ThOTe (P4/nmm)
functional: r²SCAN
formation energy from the elements: -2.90 eV per atom

Cs₂GeI₄ (Cmcm)
functional: GGA-PBE
formation energy from the elements: -1.05 eV per atom